Computed values

We ran r2SCAN with HSE06 band edges on Ge_Ca in olivine-type Ca2GeO4 (Wyckoff position 4a (0, 0, 0)) (remark: further charges may be stable) and found that its transition level above valence band (+2/0) is 3.16 eV and its transition level below conduction band (+2/0) is 2.30 eV.
When H_i in Sr2GeO4 (P21/c, #14) is calculated with r2SCAN with HSE06 band edges, the transition level above valence band (+1/-1) is 3.97 eV and the transition level below conduction band (+1/-1) is 1.55 eV.
When vacancy-mediated Ca self-diffusion in Ca2GaAlO5 (Ima2, #46) (ion charge: 2, path: the easiest) is calculated with HSE06 on a learned potential's paths, the migration barrier is 1.93 eV.
We ran r2SCAN+rVV10 with HSE06 band edges on H vacancy in C7H6N4Zn (C2/c) (site 8f at 0.01 0.24 0.88, in equilibrium with the phases into which the crystal would decompose) and found that its formation energy with Fermi level at valence band top (charge +1) is 0.22 eV, its formation energy with Fermi level at valence band top (charge 0) is 1.38 eV and its formation energy with Fermi level at valence band top (charge -1) is 5.61 eV.
We ran r2SCAN+rVV10 with HSE06 band edges on Si_Se in CaAg2SiSe4 (I222, #23) (at the defect's most favorable μ limit) (remark: further charges may be stable) and found that its formation energy with Fermi level at valence band top (charge -1) is 2.73 eV and its formation energy with Fermi level at valence band top (charge -2) is 2.94 eV.
We ran r2SCAN with HSE06 band edges on Mg_Ge in clinopyroxene MgGeO3 and found that its unpaired electrons (charge +2) is 0.00, its unpaired electrons (charge +1) is 1, its unpaired electrons (charge 0) is 0.00, its unpaired electrons (charge -1) is 1 and its unpaired electrons (charge -2) is 0.00.
When a (100)-oriented surface of SrCu2S2 (Pnma, #62) (outermost layer half a layer of Sr, subsurface S, from the bulk band edges) is calculated with DFT-HSE06, the ionization energy is 3.93 eV.
We ran r2SCAN+rVV10 on a (001)-oriented surface of BaPt2P (I41/amd, #141) (outermost layer half a layer of Pt, subsurface BaP) and found that its outer atoms move out from slab middle (Pt) is -2.80 Å.